Calculated properties

With r²SCAN, we obtain for Li6AsPO8 (Pm, no. 6) a mean atomic volume of 10.0 Å³/atom.
Calculations on a neutral strontium antisite on the barium site in SrBaPI (R3m, no. 160) (28 atoms/cell) with HSEsol yield a theoretical maximum bandgap in the neighbourhood of the Fermi energy of 2.114 eV and a theoretical HOMO-LUMO gap of 2.114 eV.
With SevenNet-l3i5 (machine-learned potential), we obtain for indium aluminum oxide (InAlO3) (R-3c, no. 167) an elastic stiffness coefficient c44 of 86.59 GPa, a frequency of the highest optical mode at Γ in the computed cell of 697.2 cm⁻¹, a Voigt-Reuss-Hill Poisson ratio ν_VRH of 0.341, an aggregate compressional wave velocity VP of 6.407 km s⁻¹, an isotropic aggregate VS of 3.148 km s⁻¹ and a Debye temperature ΘD from the average sound velocity of 484.4 K.
Calculations on NbTaLiNaO6 (R3, no. 146) with DFT-LDA (remark: doubtful: it includes the strain energy of another functional's geometry) yield a ΔHf of -2.89 eV atom⁻¹.
Calculations on a (11-20)-oriented surface of ordered MgS0.5Se0.5 (R3m, no. 160) (18.2 Å thick film) with r²SCAN yield an electron affinity (EA) of 2.91 eV.
Calculations on a neutral Bi-on-Tl antisite in TlBiS2 (R-3m) (under +1.5% of biaxial strain in the (0001) plane, 28-atom cell, from the pure elements) with PET-OMat-S (machine-learned potential) yield a formation energy of 1.35 eV.
Calculations on a (11-20)-oriented surface of alpha-GeTe (12.7 Å thick film) with GGA-PBE yield a surface energy of 0.23 J m-2.
With GGA-PBE, we obtain for B2 MgLi a calculated density of 1.284 g cm⁻³, a mean nearest-neighbour distance of 2.972 Å and a mean separation ⟨d⟩ between magnesium and its 12 closest neighbors of 3.125 Å.